crystal; symmetry; case; theory; remark; result
pristine Al(111); -; ordered monolayer of the carboxylic acid C13H26O2 (R-COOH → RCOO* + ½ H2, R = dodecyl), 4.15 molecules per nm², 2 per cell; r2SCAN+rVV10 on rev-vdW-DF2 geometries; "this kind of calculation missed its lab check; such changes were mostly too negative; a thicker slab binds a little more weakly"; WF shift vs. uncoated substrate -1.72 eV
hexagonal BN; #186; wurtzite structure, in shear on (0001) along [2-1-10], other stresses relaxed; RPBE; "not checked against measurements; the crystal gives way abruptly"; shear strain (engineering) at peak stress 28.9 %